r²SCAN predicts that SrCaAu₃Ag [C2, no. 5] has a density ρ of 9.454 g/cm3, a ⟨dNN⟩ of 2.887 Å, an a of 9.535 Å, a cell length b of 7.515 Å, a cell length c of 9.300 Å and a conventional-cell β of 119.4 degrees. SOGGA gives Ca₂RhIn₈ [P4/mmm, no. 123] a density of states within about 0.4 eV of the Fermi energy of 0.421 states/eV per atom. DFT-LDA predicts that Mg₂La₈In(110) [C2/m, no. 12] (10.4 Å film) (remark: doubtful: it includes the strain energy of another functional's geometry) has a specific surface energy of 0.96 J/m². r²SCAN+rVV10 predicts that CoNi₂Cu₅(112̄0) [R3m, no. 160] (5.0 Å film) has a density of states within about 0.2 eV of the Fermi energy of 0.592 states/eV per atom, a degree of spin polarisation around EF of -31.97 % and a maximum local spin moment of 2.103 μ_B. PET-OMat-S (machine-learned potential) predicts that Sc₆Te₃SeS₂ [C2/m, no. 12] (remark: without LO-TO splitting) has a top zone-centre optical mode of 331 cm^-1. AM05 predicts that Co₅Cu₂(100) [Immm, no. 71] (6.2 Å film) has a density of states within about 0.2 eV of the Fermi energy of 1.172 states/eV per atom and a maximum local spin moment of 1.869 μ_B. GGA-PBEsol predicts that substitutional vanadium on the Al site (next to 9 Al and 3 Mn) in gamma2-Mn₅Al₈ [R3m, no. 160] (1 in 16) has a density of states within about 0.4 eV of the Fermi energy of 0.670 states/eV per atom, a degree of spin polarisation around EF of -13.32 %, a net spin magnetisation per cell of 2.89 μ_B and a maximum local spin moment of 0.936 μ_B. EAM (force field) gives the (110) surface of Fe2CoAl [F-43m] (8.0 Å film) a specific surface energy of 1.58 J/m².